- hydroxyl-terminated wurtzite ZnO(0001) with bridging OH at a surface density of 5.6 nm⁻², surface Zn atom (bonded to 4 O; 1.3 Å below the adsorbate-free surface's top heavy atom) beside intact adsorbed iPrOH, areal coverage of 0.92 per square nanometer: r²SCAN ΔSCF on r²SCAN+rVV10 geometries (remark: the slab has an unscreened polarization field; at best metastable, as a reacted form is lower; a bond of the surface opens) final-state (screening) part of the Zn 2p3/2 shift (relative to the substrate's own line) 0.22 eV